Simulation summary

rev-vdW-DF2//PBE0-D3(BJ) predicts that the gas-phase reaction Ir(hfac)(CO)2 → Ir(hfac)(CO) + CO (hfac: hexafluoroacetylacetonate) (remark: not checked against measurements) has an enthalpy of reaction at 298 K of 294.2 kJ/mol.
LAK on r2SCAN geometries predicts that a Zn atom (neighbours O at 1.91, 1.98 and 2.01 Å; nearest metal Zn at 2.84 Å; 1.88 Å from the defect) at an O vacancy (charge +1; the missing O was bonded to 1 Ga and 2 Zn; nearest metals Ga at 1.7 Å, Zn at 1.9 Å, Zn at 2.8 Å, Ga at 3.3 Å and Zn at 3.4 Å) in a-InGaZnO (In:Ga:Zn = 1:1:4) (remark: not checked against measurements; a learned potential made the glass; the isotropic part lacks core polarization; this form is never the stable one in HSE06) has an isotropic value of the ⁶⁷Zn hyperfine A tensor of 145 MHz, a ⁶⁷Zn hyperfine tensor eigenvalue closest to zero of 135 MHz, a ⁶⁷Zn HFC tensor principal value of intermediate magnitude of 137 MHz and a largest-magnitude principal value of the ⁶⁷Zn hyperfine tensor of 163 MHz.
PBEsol predicts that polar Pca2₁ HfO2 with cation-site fractions of 3.12% Si and 3.12% Sn (zero stress, one Hf30SiSnO64 special quasirandom structure (SQS)) (remark: not checked against measurements) has a lattice parameter a of 5.247 angstrom, a b-axis length of 5.002 angstrom and a c-axis lattice constant of 5.032 angstrom.
LDA gives tetragonal (P42/nmc) ZrO2 with La on 12.5% of the cation sites and compensating vacancies on 3.12% of the O sites, with the dopants clustered on neighbouring sites (fully relaxed Zr28La4O62 supercell) (remark: not checked against measurements) a shortest pseudocubic lattice parameter of 5.099 angstrom, an intermediate pseudo-cubic cell parameter of 5.110 angstrom and a longest edge of the pseudocubic cell of 5.149 angstrom.
a collision-limit estimate on ωB97M-V//PBE0-D3(BJ) predicts that the gas-phase reaction SiBr2 → SiBr + Br (remark: not checked against measurements) has a maximum possible log10 k∞ at 200 °C, k∞ in s⁻¹ of -23.7, a maximum possible log10 k∞ at 300 °C, k∞ in s⁻¹ of -16.8 and a maximum possible log10 k∞ at 400 °C, k∞ in s⁻¹ of -12.0.
r2SCAN ΔSCF gives an In atom (neighbours O at 2.09, 2.13, 2.15, 2.24, 2.25 and 2.26 Å; nearest metal Ga at 2.89 Å; 2.22 Å from the defect) at an O vacancy (charge +2; the missing O was bonded to 3 In; nearest metals In at 2.2 Å, In at 2.3 Å, In at 2.4 Å, Zn at 2.8 Å and Ga at 3.4 Å) in amorphous InGaZnO4 (cooled at 3 K/ps) (remark: not checked against measurements; a learned potential made the glass; includes a lasting rearrangement of the glass; without the cell's charged background, about 0.2 eV higher per unit of positive charge) a ΔEB(In 3d) with respect to the pristine-film In average of -0.02 eV.
PBE0-D3(BJ)//ωB97X-D3(BJ) gives gaseous AlH2(NMe3) (name: dihydrido(trimethylamine)aluminium) (remark: not checked against measurements) a vertical ionization energy of 6.20 eV, an adiabatic ionization potential of 5.32 eV, an adiabatic EA of 0.18 eV and an E(neutral) − E(anion) at the anion's equilibrium geometry of 0.54 eV.
PBEsol gives the band of the Ge-H stretch of GeH bonded to three Ge (2 modes per cell) at the reacting site after the step GeH4(g) → GeH3* + H* (at two bonded surface atoms (bare Ge and bare Ge)) on otherwise H-covered Ge(110) (1.4 nm² cell) (remark: not checked against measurements; the product may have lower forms) an IR intensity per cell with the field normal to the surface of 19 km/mol.